Relaxed structures from a DFT study of Cu substituting for Ni at the coincidence interface of NiAl(110) with two sheets of graphene

They can include metastable forms and reference structures, such as a clean host or a free molecule. Learned potentials proposed many of the starting structures, and made any amorphous part.

A periodic cell (Al64CuNi63), relaxed in r2SCAN+rVV10:
128
Lattice="11.4287 0 0 0 11.4287 0 0 0 11.4287" pbc="T T T"
Ni 2.86 0 0.001
Ni 5.713 0 0.001
Ni 8.565 0 0.001
Cu 11.427 0.001 0.001
Ni 2.856 2.858 0.001
Ni 5.713 2.858 0.001
Ni 8.569 2.858 0.001
Ni 11.427 2.862 0.001
Ni 2.856 5.715 0.001
Ni 5.713 5.715 0.001
Ni 8.569 5.715 0.001
Ni 11.427 5.715 0.001
Ni 2.856 8.572 0.001
Ni 5.713 8.572 0.001
Ni 8.569 8.571 0.001
Ni 11.427 8.567 0.001
Al 1.445 1.447 1.447
Al 4.286 1.43 1.431
Al 7.139 1.43 1.431
Al 9.981 1.447 1.447
Al 1.429 4.288 1.431
Al 4.285 4.287 1.429
Al 7.14 4.287 1.428
Al 9.997 4.288 1.431
Al 1.429 7.141 1.431
Al 4.285 7.142 1.428
Al 7.14 7.142 1.429
Al 9.997 7.141 1.431
Al 1.445 9.983 1.447
Al 4.286 9.999 1.431
Al 7.139 9.999 1.431
Al 9.981 9.983 1.447
Ni 2.856 0 2.858
Ni 5.713 0 2.858
Ni 8.569 0 2.858
Ni 11.427 0 2.863
Ni 2.865 2.866 2.867
Ni 5.713 2.86 2.86
Ni 8.561 2.866 2.867
Ni 11.427 2.858 2.858
Ni 2.858 5.715 2.86
Ni 5.713 5.715 2.857
Ni 8.568 5.715 2.86
Ni 11.427 5.715 2.858
Ni 2.865 8.563 2.867
Ni 5.713 8.57 2.86
Ni 8.561 8.563 2.867
Ni 11.427 8.571 2.858
Al 1.429 1.431 4.288
Al 4.285 1.428 4.287
Al 7.14 1.428 4.287
Al 9.997 1.43 4.288
Al 1.426 4.287 4.287
Al 4.287 4.288 4.289
Al 7.139 4.289 4.289
Al 9.999 4.287 4.287
Al 1.426 7.142 4.287
Al 4.287 7.141 4.289
Al 7.139 7.141 4.289
Al 9.999 7.142 4.287
Al 1.429 9.999 4.288
Al 4.285 10.001 4.287
Al 7.14 10.001 4.287
Al 9.997 9.999 4.288
Ni 2.856 0 5.715
Ni 5.713 0 5.715
Ni 8.569 0 5.715
Ni 11.427 0 5.715
Ni 2.858 2.859 5.715
Ni 5.713 2.856 5.715
Ni 8.568 2.859 5.715
Ni 11.427 2.858 5.715
Ni 2.855 5.715 5.715
Ni 5.713 5.715 5.715
Ni 8.571 5.715 5.715
Ni 11.427 5.715 5.715
Ni 2.858 8.57 5.715
Ni 5.713 8.573 5.715
Ni 8.568 8.57 5.715
Ni 11.427 8.571 5.715
Al 1.429 1.43 7.141
Al 4.285 1.428 7.143
Al 7.14 1.428 7.143
Al 9.997 1.43 7.141
Al 1.426 4.287 7.142
Al 4.287 4.288 7.141
Al 7.139 4.289 7.141
Al 9.999 4.287 7.142
Al 1.426 7.142 7.142
Al 4.287 7.141 7.141
Al 7.139 7.141 7.141
Al 9.999 7.142 7.143
Al 1.429 9.999 7.141
Al 4.285 10.001 7.143
Al 7.14 10.001 7.143
Al 9.997 9.999 7.141
Ni 2.856 0 8.572
Ni 5.713 0 8.572
Ni 8.569 0 8.572
Ni 11.427 0 8.567
Ni 2.865 2.866 8.563
Ni 5.713 2.86 8.57
Ni 8.561 2.866 8.563
Ni 11.427 2.858 8.571
Ni 2.858 5.715 8.57
Ni 5.713 5.715 8.573
Ni 8.568 5.715 8.57
Ni 11.427 5.715 8.572
Ni 2.865 8.563 8.563
Ni 5.713 8.57 8.57
Ni 8.561 8.563 8.563
Ni 11.427 8.571 8.571
Al 1.445 1.447 9.983
Al 4.286 1.43 9.999
Al 7.139 1.43 9.999
Al 9.981 1.446 9.983
Al 1.429 4.288 9.999
Al 4.285 4.287 10.001
Al 7.14 4.287 10.001
Al 9.997 4.288 9.999
Al 1.429 7.141 9.999
Al 4.285 7.142 10.002
Al 7.141 7.142 10.001
Al 9.997 7.141 9.999
Al 1.445 9.983 9.983
Al 4.286 9.999 9.999
Al 7.139 9.999 9.999
Al 9.981 9.983 9.983

A periodic cell (Al54C80CuNi53), relaxed in r2SCAN+rVV10 with the first 58 atoms held:
188
Lattice="8.5725 0 0 0 12.1234 0 -4.1205 0 20.717" pbc="T T T"
C -2.242 1.199 15.523
C -0.816 1.199 15.523
C 2.044 1.199 15.521
C 3.47 1.199 15.521
C -2.959 2.412 15.52
C -0.099 2.412 15.523
C 1.327 2.412 15.523
C 4.187 2.412 15.52
C -2.242 3.624 15.518
C -0.817 3.624 15.521
C 2.045 3.624 15.52
C 3.47 3.624 15.517
C -2.959 4.836 15.518
C -0.098 4.836 15.52
C 1.327 4.836 15.518
C 4.188 4.836 15.517
C -2.242 6.049 15.521
C -0.816 6.049 15.519
C 2.044 6.049 15.517
C 3.47 6.049 15.518
C -2.959 7.262 15.518
C -0.098 7.261 15.52
C 1.327 7.261 15.518
C 4.188 7.262 15.517
C -2.242 8.473 15.518
C -0.817 8.473 15.521
C 2.045 8.473 15.52
C 3.47 8.473 15.517
C -2.959 9.685 15.52
C -0.099 9.686 15.523
C 1.327 9.686 15.523
C 4.187 9.686 15.52
C -2.242 10.898 15.523
C -0.816 10.898 15.523
C 2.044 10.899 15.521
C 3.47 10.899 15.521
C -2.96 12.11 15.522
C -0.098 12.11 15.523
C 1.327 12.11 15.521
C 4.188 12.11 15.52
Al -2.02 2.006 19.077
Al 0.838 2.009 19.075
Al 3.696 2.007 19.075
Al -2.019 6.049 19.073
Al 0.839 6.049 19.079
Al 3.695 6.049 19.073
Al -2.02 10.091 19.077
Al 0.838 10.088 19.075
Al 3.696 10.09 19.075
Ni -3.449 4.03 19.255
Ni -0.593 4.028 19.253
Ni 2.267 4.027 19.254
Ni -3.449 8.068 19.255
Ni -0.593 8.07 19.253
Ni 2.267 8.07 19.254
Ni -3.45 12.11 19.255
Ni -0.588 12.11 19.254
Ni 2.263 12.11 19.255
Al 2.101 4.028 0.449
Al 4.958 4.029 0.449
Al 7.815 4.028 0.449
Ni 0.672 2.009 0.474
Ni 3.53 2.008 0.473
Ni 6.386 2.008 0.473
Ni 0.672 6.048 0.473
Ni 3.529 6.049 0.473
Ni 6.387 6.049 0.473
Al 2.1 8.07 0.451
Al 4.958 8.07 0.45
Al 7.816 8.069 0.452
Ni 0.672 10.09 0.477
Ni 3.529 10.09 0.476
Ni 6.388 10.09 0.476
Al 2.101 12.11 0.451
Al 4.958 12.11 0.452
Al 7.815 12.11 0.451
Al 2.101 2.007 2.481
Al 4.958 2.007 2.483
Al 7.815 2.007 2.482
Ni 0.672 4.028 2.466
Ni 3.53 4.028 2.463
Ni 6.386 4.029 2.463
Al 2.101 6.049 2.481
Al 4.958 6.05 2.482
Al 7.815 6.049 2.481
Ni 0.672 8.069 2.469
Ni 3.529 8.07 2.467
Ni 6.387 8.07 2.467
Al 2.099 10.09 2.49
Al 4.958 10.09 2.485
Al 7.817 10.09 2.49
Ni 0.672 12.111 2.468
Ni 3.528 12.11 2.468
Ni 6.388 12.11 2.468
Ni 0.672 2.014 4.505
Ni 3.527 2.008 4.51
Ni 6.389 2.008 4.51
Al -0.758 4.029 4.495
Al 2.102 4.029 4.495
Al 4.958 4.029 4.492
Ni 0.672 6.043 4.505
Ni 3.527 6.049 4.51
Ni 6.389 6.049 4.509
Al -0.756 8.069 4.499
Al 2.1 8.069 4.499
Al 4.958 8.07 4.498
Ni 0.672 10.09 4.531
Ni 3.534 10.09 4.514
Ni 6.382 10.09 4.515
Al -0.756 12.111 4.499
Al 2.1 12.111 4.499
Al 4.958 12.111 4.498
Al -0.757 2.009 6.525
Al 2.101 2.01 6.525
Al 4.958 2.004 6.52
Ni 0.671 4.029 6.508
Ni 3.533 4.029 6.504
Ni 6.384 4.028 6.504
Al -0.758 6.048 6.524
Al 2.101 6.048 6.526
Al 4.958 6.053 6.519
Ni 0.672 8.073 6.511
Ni 3.528 8.074 6.51
Ni 6.388 8.075 6.51
Al -0.759 10.09 6.535
Al 2.103 10.09 6.534
Al 4.958 10.09 6.546
Ni 0.673 12.108 6.511
Ni 3.527 12.106 6.511
Ni 6.388 12.106 6.51
Ni 0.673 2.008 8.44
Ni 3.543 2.022 8.437
Ni 6.373 2.024 8.437
Ni 0.669 6.048 8.44
Ni 3.547 6.035 8.438
Ni 6.373 6.034 8.435
Ni 3.506 10.091 8.453
Ni 6.408 10.089 8.452
Al -0.786 0.031 8.619
Al 2.129 0.032 8.622
Al -0.756 4.028 8.621
Al 2.099 4.03 8.616
Al 4.958 4.028 8.629
Al -0.785 8.027 8.621
Al 2.129 8.024 8.618
Al 4.958 8.072 8.628
Cu 0.675 10.091 8.595
Al 4.96 12.109 8.626
C -1.518 0.026 12.188
C 1.344 0.026 12.184
C 2.769 0.026 12.184
C 5.63 0.026 12.188
C -0.799 1.239 12.187
C 0.625 1.239 12.184
C 3.487 1.239 12.184
C 4.911 1.239 12.186
C -1.518 2.45 12.183
C 1.344 2.451 12.182
C 2.768 2.45 12.182
C 5.631 2.45 12.183
C -0.799 3.663 12.179
C 0.625 3.663 12.18
C 3.487 3.663 12.18
C 4.912 3.663 12.179
C -1.518 4.876 12.181
C 1.344 4.875 12.178
C 2.769 4.875 12.178
C 5.63 4.876 12.181
C -0.799 6.088 12.183
C 0.625 6.088 12.179
C 3.488 6.088 12.179
C 4.911 6.088 12.183
C -1.518 7.3 12.184
C 1.344 7.3 12.181
C 2.768 7.3 12.181
C 5.63 7.3 12.184
C -0.799 8.512 12.184
C 0.625 8.512 12.185
C 3.487 8.513 12.185
C 4.912 8.513 12.183
C -1.518 9.725 12.188
C 1.344 9.725 12.187
C 2.768 9.725 12.187
C 5.631 9.725 12.188
C -0.799 10.937 12.189
C 0.625 10.937 12.187
C 3.487 10.937 12.187
C 4.911 10.937 12.188

A periodic cell (Al54C80CuNi53), relaxed in r2SCAN+rVV10 with the first 58 atoms held:
188
Lattice="8.5725 0 0 0 12.1234 0 -4.1205 0 20.717" pbc="T T T"
C -2.242 1.199 15.523
C -0.816 1.199 15.523
C 2.044 1.199 15.521
C 3.47 1.199 15.521
C -2.959 2.412 15.52
C -0.099 2.412 15.523
C 1.327 2.412 15.523
C 4.187 2.412 15.52
C -2.242 3.624 15.518
C -0.817 3.624 15.521
C 2.045 3.624 15.52
C 3.47 3.624 15.517
C -2.959 4.836 15.518
C -0.098 4.836 15.52
C 1.327 4.836 15.518
C 4.188 4.836 15.517
C -2.242 6.049 15.521
C -0.816 6.049 15.519
C 2.044 6.049 15.517
C 3.47 6.049 15.518
C -2.959 7.262 15.518
C -0.098 7.261 15.52
C 1.327 7.261 15.518
C 4.188 7.262 15.517
C -2.242 8.473 15.518
C -0.817 8.473 15.521
C 2.045 8.473 15.52
C 3.47 8.473 15.517
C -2.959 9.685 15.52
C -0.099 9.686 15.523
C 1.327 9.686 15.523
C 4.187 9.686 15.52
C -2.242 10.898 15.523
C -0.816 10.898 15.523
C 2.044 10.899 15.521
C 3.47 10.899 15.521
C -2.96 12.11 15.522
C -0.098 12.11 15.523
C 1.327 12.11 15.521
C 4.188 12.11 15.52
Al -2.02 2.006 19.077
Al 0.838 2.009 19.075
Al 3.696 2.007 19.075
Al -2.019 6.049 19.073
Al 0.839 6.049 19.079
Al 3.695 6.049 19.073
Al -2.02 10.091 19.077
Al 0.838 10.088 19.075
Al 3.696 10.09 19.075
Ni -3.449 4.03 19.255
Ni -0.593 4.028 19.253
Ni 2.267 4.027 19.254
Ni -3.449 8.068 19.255
Ni -0.593 8.07 19.253
Ni 2.267 8.07 19.254
Ni -3.45 12.11 19.255
Ni -0.588 12.11 19.254
Ni 2.263 12.11 19.255
Al 2.1 4.029 0.449
Al 4.958 4.029 0.449
Al 7.816 4.029 0.45
Ni 0.671 2.008 0.473
Ni 3.53 2.009 0.474
Ni 6.387 2.008 0.473
Ni 0.671 6.049 0.472
Ni 3.529 6.048 0.473
Ni 6.388 6.049 0.473
Al 2.101 8.07 0.451
Al 4.957 8.07 0.451
Al 7.816 8.07 0.451
Ni 0.673 10.091 0.476
Ni 3.53 10.09 0.477
Ni 6.385 10.09 0.476
Al 2.101 12.111 0.451
Al 4.957 12.111 0.453
Al 7.815 12.11 0.451
Al 2.1 2.008 2.481
Al 4.959 2.008 2.482
Al 7.815 2.008 2.483
Ni 0.671 4.029 2.463
Ni 3.529 4.029 2.466
Ni 6.387 4.029 2.463
Al 2.1 6.05 2.481
Al 4.959 6.05 2.481
Al 7.816 6.05 2.483
Ni 0.672 8.071 2.467
Ni 3.529 8.07 2.468
Ni 6.386 8.071 2.467
Al 2.102 10.091 2.49
Al 4.956 10.091 2.49
Al 7.815 10.091 2.485
Ni 0.672 12.111 2.467
Ni 3.529 12.112 2.469
Ni 6.386 12.111 2.468
Ni 0.674 2.009 4.51
Ni 3.529 2.015 4.505
Ni 6.385 2.009 4.51
Al -0.757 4.03 4.492
Al 2.099 4.03 4.495
Al 4.96 4.03 4.495
Ni 3.529 6.044 4.505
Ni 0.674 6.05 4.51
Ni 6.385 6.05 4.509
Al -0.757 8.071 4.498
Al 2.101 8.07 4.499
Al 4.957 8.07 4.499
Ni 0.667 10.092 4.514
Ni 3.529 10.091 4.531
Ni 6.391 10.092 4.515
Al -0.757 12.112 4.498
Al 2.101 12.113 4.499
Al 4.957 12.113 4.499
Al -0.757 2.006 6.52
Al 2.1 2.011 6.525
Al 4.958 2.011 6.525
Ni 0.668 4.03 6.504
Ni 3.53 4.03 6.508
Ni 6.39 4.03 6.504
Al 2.1 6.049 6.526
Al 4.959 6.05 6.524
Al -0.757 6.054 6.519
Ni 0.673 8.076 6.51
Ni 3.529 8.074 6.511
Ni 6.385 8.076 6.51
Al -0.757 10.092 6.546
Al 2.098 10.092 6.534
Al 4.96 10.092 6.535
Ni 0.674 12.108 6.511
Ni 3.528 12.109 6.511
Ni 6.385 12.107 6.511
Ni 0.658 2.024 8.438
Ni 3.528 2.01 8.44
Ni 6.401 2.026 8.437
Ni 0.654 6.036 8.438
Ni 3.532 6.05 8.44
Ni 6.401 6.036 8.435
Ni 0.695 10.092 8.454
Ni 6.365 10.091 8.453
Al 2.072 0.033 8.623
Al 4.987 0.033 8.619
Al -0.757 4.029 8.629
Al 2.102 4.032 8.616
Al 4.957 4.029 8.621
Al 2.072 8.025 8.617
Al 4.986 8.029 8.621
Al -0.757 8.074 8.628
Cu 3.526 10.093 8.595
Al -0.758 12.111 8.625
C -1.518 0.036 12.188
C 1.343 0.036 12.185
C 2.768 0.036 12.184
C 5.629 0.036 12.188
C -0.8 1.248 12.186
C 0.624 1.248 12.184
C 3.487 1.248 12.184
C 4.911 1.248 12.186
C -1.519 2.46 12.183
C 1.344 2.46 12.182
C 2.768 2.46 12.182
C 5.63 2.46 12.183
C -0.8 3.672 12.179
C 0.625 3.672 12.18
C 3.486 3.672 12.18
C 4.911 3.672 12.179
C -1.518 4.885 12.181
C 1.343 4.885 12.178
C 2.768 4.885 12.178
C 5.63 4.885 12.181
C -0.799 6.097 12.183
C 0.624 6.097 12.179
C 3.487 6.097 12.179
C 4.911 6.097 12.183
C -1.518 7.309 12.184
C 1.343 7.309 12.181
C 2.768 7.309 12.181
C 5.63 7.309 12.184
C -0.8 8.522 12.184
C 0.625 8.522 12.185
C 3.486 8.522 12.185
C 4.911 8.522 12.184
C -1.519 9.735 12.188
C 1.344 9.734 12.187
C 2.767 9.734 12.187
C 5.63 9.735 12.189
C -0.8 10.946 12.189
C 0.624 10.946 12.187
C 3.487 10.946 12.188
C 4.911 10.946 12.189

A periodic cell (Al54C80CuNi53), relaxed in r2SCAN+rVV10 with the first 58 atoms held:
188
Lattice="8.5725 0 0 0 12.1234 0 -4.1205 0 20.717" pbc="T T T"
C -2.242 1.199 15.523
C -0.816 1.199 15.523
C 2.044 1.199 15.521
C 3.47 1.199 15.521
C -2.959 2.412 15.52
C -0.099 2.412 15.523
C 1.327 2.412 15.523
C 4.187 2.412 15.52
C -2.242 3.624 15.518
C -0.817 3.624 15.521
C 2.045 3.624 15.52
C 3.47 3.624 15.517
C -2.959 4.836 15.518
C -0.098 4.836 15.52
C 1.327 4.836 15.518
C 4.188 4.836 15.517
C -2.242 6.049 15.521
C -0.816 6.049 15.519
C 2.044 6.049 15.517
C 3.47 6.049 15.518
C -2.959 7.262 15.518
C -0.098 7.261 15.52
C 1.327 7.261 15.518
C 4.188 7.262 15.517
C -2.242 8.473 15.518
C -0.817 8.473 15.521
C 2.045 8.473 15.52
C 3.47 8.473 15.517
C -2.959 9.685 15.52
C -0.099 9.686 15.523
C 1.327 9.686 15.523
C 4.187 9.686 15.52
C -2.242 10.898 15.523
C -0.816 10.898 15.523
C 2.044 10.899 15.521
C 3.47 10.899 15.521
C -2.96 12.11 15.522
C -0.098 12.11 15.523
C 1.327 12.11 15.521
C 4.188 12.11 15.52
Al -2.02 2.006 19.077
Al 0.838 2.009 19.075
Al 3.696 2.007 19.075
Al -2.019 6.049 19.073
Al 0.839 6.049 19.079
Al 3.695 6.049 19.073
Al -2.02 10.091 19.077
Al 0.838 10.088 19.075
Al 3.696 10.09 19.075
Ni -3.449 4.03 19.255
Ni -0.593 4.028 19.253
Ni 2.267 4.027 19.254
Ni -3.449 8.068 19.255
Ni -0.593 8.07 19.253
Ni 2.267 8.07 19.254
Ni -3.45 12.11 19.255
Ni -0.588 12.11 19.254
Ni 2.263 12.11 19.255
Al 2.101 12.11 0.449
Al 7.815 12.11 0.449
Ni 0.672 2.006 0.473
Ni 3.53 2.008 0.473
Ni 6.386 2.008 0.473
Al 2.1 4.028 0.451
Al 4.958 4.029 0.45
Al 7.816 4.028 0.451
Ni 0.672 6.049 0.476
Ni 3.527 6.049 0.476
Ni 6.389 6.049 0.476
Al 2.1 8.069 0.451
Al 4.958 8.068 0.45
Al 7.816 8.069 0.452
Ni 0.672 10.091 0.474
Ni 3.53 10.09 0.473
Ni 6.386 10.089 0.473
Al 4.958 12.11 0.451
Al 2.102 2.008 2.481
Al 4.958 2.008 2.483
Al 7.815 2.008 2.482
Ni 0.672 4.028 2.468
Ni 3.529 4.029 2.467
Ni 6.388 4.029 2.467
Al 2.099 6.049 2.49
Al 4.958 6.049 2.484
Al 7.818 6.049 2.49
Ni 0.672 8.07 2.468
Ni 3.529 8.069 2.467
Ni 6.388 8.069 2.467
Al 2.102 10.089 2.481
Al 4.958 10.089 2.483
Al 7.815 10.089 2.482
Ni 0.672 12.11 2.466
Ni 3.53 12.11 2.464
Ni 6.387 12.11 2.464
Ni 0.672 2.002 4.505
Ni 3.527 2.008 4.509
Ni 6.389 2.007 4.51
Al -0.756 4.028 4.498
Al 2.1 4.028 4.499
Al 4.959 4.028 4.497
Ni 0.673 6.049 4.531
Ni 3.534 6.049 4.514
Ni 6.383 6.049 4.513
Al -0.756 8.07 4.498
Al 2.1 8.07 4.499
Al 4.959 8.069 4.498
Ni 0.672 10.096 4.505
Ni 3.528 10.09 4.51
Ni 6.389 10.09 4.51
Al -0.758 12.111 4.495
Al 2.102 12.11 4.495
Al 4.958 12.11 4.492
Al -0.757 2.006 6.525
Al 2.102 2.007 6.525
Al 4.958 2.011 6.519
Ni 0.672 4.031 6.511
Ni 3.529 4.033 6.51
Ni 6.389 4.033 6.51
Al -0.759 6.049 6.534
Al 2.104 6.049 6.536
Al 4.959 6.049 6.544
Ni 0.672 8.066 6.511
Ni 3.529 8.064 6.51
Ni 6.389 8.065 6.51
Al -0.756 10.091 6.525
Al 2.102 10.091 6.525
Al 4.958 10.086 6.52
Ni 0.673 12.11 6.508
Ni 3.533 12.111 6.504
Ni 6.384 12.11 6.504
Ni 0.674 2.006 8.439
Ni 3.543 1.992 8.437
Ni 6.373 1.994 8.436
Ni 0.674 10.092 8.44
Ni 3.543 10.106 8.437
Ni 6.373 10.103 8.436
Ni 3.512 6.049 8.453
Ni 6.409 6.049 8.451
Al -0.784 3.983 8.621
Al 2.13 3.986 8.616
Al 4.958 4.029 8.628
Cu 0.67 6.049 8.596
Al -0.785 8.114 8.621
Al 2.13 8.111 8.617
Al 4.959 8.069 8.628
Al -0.756 12.11 8.617
Al 2.1 12.111 8.622
Al 4.96 12.11 8.627
C -1.528 0.035 12.182
C 1.333 0.035 12.179
C 2.758 0.035 12.178
C 5.619 0.035 12.183
C -0.81 1.247 12.184
C 0.614 1.247 12.181
C 3.477 1.247 12.181
C 4.901 1.247 12.183
C -1.529 2.459 12.184
C 1.333 2.459 12.183
C 2.758 2.459 12.183
C 5.62 2.459 12.184
C -0.81 3.671 12.184
C 0.615 3.671 12.185
C 3.476 3.671 12.184
C 4.901 3.671 12.183
C -1.529 4.884 12.188
C 1.333 4.884 12.185
C 2.758 4.884 12.184
C 5.62 4.885 12.187
C -0.81 6.096 12.191
C 0.614 6.096 12.186
C 3.477 6.096 12.184
C 4.901 6.096 12.188
C -1.529 7.308 12.188
C 1.333 7.309 12.185
C 2.758 7.309 12.184
C 5.619 7.308 12.187
C -0.81 8.521 12.185
C 0.615 8.521 12.185
C 3.476 8.521 12.184
C 4.901 8.521 12.183
C -1.529 9.734 12.184
C 1.334 9.733 12.183
C 2.758 9.733 12.183
C 5.62 9.734 12.184
C -0.81 10.945 12.183
C 0.614 10.945 12.181
C 3.477 10.945 12.181
C 4.901 10.945 12.183

A periodic cell (Al54C80CuNi53), relaxed in r2SCAN+rVV10 with the first 58 atoms held:
188
Lattice="8.5725 0 0 0 12.1234 0 -4.1205 0 20.717" pbc="T T T"
C -2.242 1.199 15.523
C -0.816 1.199 15.523
C 2.044 1.199 15.521
C 3.47 1.199 15.521
C -2.959 2.412 15.52
C -0.099 2.412 15.523
C 1.327 2.412 15.523
C 4.187 2.412 15.52
C -2.242 3.624 15.518
C -0.817 3.624 15.521
C 2.045 3.624 15.52
C 3.47 3.624 15.517
C -2.959 4.836 15.518
C -0.098 4.836 15.52
C 1.327 4.836 15.518
C 4.188 4.836 15.517
C -2.242 6.049 15.521
C -0.816 6.049 15.519
C 2.044 6.049 15.517
C 3.47 6.049 15.518
C -2.959 7.262 15.518
C -0.098 7.261 15.52
C 1.327 7.261 15.518
C 4.188 7.262 15.517
C -2.242 8.473 15.518
C -0.817 8.473 15.521
C 2.045 8.473 15.52
C 3.47 8.473 15.517
C -2.959 9.685 15.52
C -0.099 9.686 15.523
C 1.327 9.686 15.523
C 4.187 9.686 15.52
C -2.242 10.898 15.523
C -0.816 10.898 15.523
C 2.044 10.899 15.521
C 3.47 10.899 15.521
C -2.96 12.11 15.522
C -0.098 12.11 15.523
C 1.327 12.11 15.521
C 4.188 12.11 15.52
Al -2.02 2.006 19.077
Al 0.838 2.009 19.075
Al 3.696 2.007 19.075
Al -2.019 6.049 19.073
Al 0.839 6.049 19.079
Al 3.695 6.049 19.073
Al -2.02 10.091 19.077
Al 0.838 10.088 19.075
Al 3.696 10.09 19.075
Ni -3.449 4.03 19.255
Ni -0.593 4.028 19.253
Ni 2.267 4.027 19.254
Ni -3.449 8.068 19.255
Ni -0.593 8.07 19.253
Ni 2.267 8.07 19.254
Ni -3.45 12.11 19.255
Ni -0.588 12.11 19.254
Ni 2.263 12.11 19.255
Al 2.101 12.11 0.449
Al 7.815 12.11 0.449
Ni 0.672 2.008 0.473
Ni 3.529 2.008 0.473
Ni 6.387 2.007 0.474
Al 2.101 4.029 0.451
Al 4.958 4.029 0.451
Al 7.815 4.028 0.451
Ni 0.671 6.049 0.475
Ni 3.53 6.049 0.476
Ni 6.388 6.049 0.477
Al 2.101 8.069 0.451
Al 4.958 8.069 0.451
Al 7.815 8.069 0.452
Ni 0.672 10.09 0.473
Ni 3.529 10.09 0.473
Ni 6.387 10.091 0.474
Al 4.958 12.11 0.451
Al 2.101 2.008 2.483
Al 4.957 2.008 2.482
Al 7.816 2.008 2.482
Ni 0.671 4.029 2.467
Ni 3.53 4.029 2.467
Ni 6.387 4.028 2.468
Al 2.1 6.049 2.484
Al 4.96 6.049 2.49
Al 7.814 6.049 2.49
Ni 0.671 8.069 2.467
Ni 3.53 8.069 2.467
Ni 6.387 8.07 2.468
Al 2.1 10.089 2.483
Al 4.957 10.089 2.482
Al 7.816 10.09 2.482
Ni 0.672 12.11 2.463
Ni 3.529 12.111 2.464
Ni 6.387 12.111 2.467
Ni 0.67 2.008 4.51
Ni 3.531 2.008 4.51
Ni 6.387 2.002 4.505
Al -0.758 4.028 4.499
Al 2.101 4.028 4.498
Al 4.959 4.028 4.499
Ni 0.677 6.049 4.514
Ni 3.524 6.049 4.513
Ni 6.387 6.049 4.53
Al -0.758 8.07 4.499
Al 2.1 8.069 4.498
Al 4.959 8.07 4.499
Ni 0.67 10.09 4.51
Ni 3.531 10.09 4.51
Ni 6.387 10.096 4.505
Al -0.755 12.111 4.495
Al 2.1 12.111 4.492
Al 4.956 12.111 4.495
Al -0.756 2.007 6.526
Al 2.101 2.012 6.52
Al 4.957 2.006 6.525
Ni 0.67 4.033 6.51
Ni 3.531 4.033 6.51
Ni 6.387 4.032 6.512
Al -0.754 6.049 6.533
Al 2.1 6.049 6.546
Al 4.955 6.049 6.533
Ni 0.67 8.065 6.51
Ni 3.531 8.065 6.51
Ni 6.387 8.066 6.512
Al -0.756 10.091 6.526
Al 2.1 10.086 6.519
Al 4.957 10.091 6.526
Ni 0.676 12.111 6.504
Ni 3.525 12.111 6.504
Ni 6.387 12.111 6.508
Ni 0.688 1.993 8.438
Ni 3.514 1.992 8.438
Ni 6.387 2.008 8.439
Ni 0.688 10.106 8.438
Ni 3.513 10.105 8.437
Ni 6.387 10.09 8.439
Ni 0.648 6.049 8.453
Ni 3.553 6.049 8.453
Al -0.728 3.984 8.622
Al 2.101 4.032 8.624
Al 4.929 3.984 8.621
Cu 6.387 6.049 8.589
Al -0.728 8.114 8.621
Al 2.101 8.066 8.624
Al 4.93 8.114 8.621
Al -0.759 12.111 8.618
Al 2.101 12.111 8.631
Al 4.961 12.111 8.618
C -1.519 0.022 12.182
C 1.342 0.022 12.179
C 2.767 0.022 12.178
C 5.628 0.022 12.182
C -0.801 1.235 12.183
C 0.623 1.235 12.18
C 3.486 1.235 12.181
C 4.91 1.235 12.183
C -1.52 2.447 12.183
C 1.342 2.447 12.182
C 2.766 2.447 12.182
C 5.629 2.447 12.184
C -0.801 3.659 12.183
C 0.624 3.659 12.183
C 3.485 3.659 12.184
C 4.91 3.659 12.182
C -1.52 4.872 12.186
C 1.342 4.872 12.183
C 2.767 4.872 12.182
C 5.628 4.872 12.187
C -0.801 6.084 12.188
C 0.623 6.084 12.183
C 3.486 6.084 12.183
C 4.909 6.084 12.188
C -1.52 7.296 12.186
C 1.342 7.296 12.183
C 2.767 7.296 12.182
C 5.628 7.296 12.187
C -0.801 8.509 12.183
C 0.624 8.509 12.184
C 3.485 8.509 12.184
C 4.91 8.509 12.183
C -1.52 9.722 12.183
C 1.342 9.721 12.183
C 2.766 9.721 12.182
C 5.629 9.722 12.184
C -0.801 10.933 12.183
C 0.623 10.933 12.181
C 3.486 10.933 12.181
C 4.91 10.933 12.183
